DFT results

gaseous 1-C6H12 (name: 1-hexene) was studied in ωB97M-V//ωB97X-D3(BJ), where its contribution of carbon 2p atomic orbitals to the molecular orbital that loses an electron on vertical ionization equals 92 %, its contribution of hydrogen 1s atomic orbitals to the molecular orbital that loses an electron on vertical ionization equals 6 % and its root-mean-square radius of the orbital emptied on vertical ionisation equals 1.6 Å.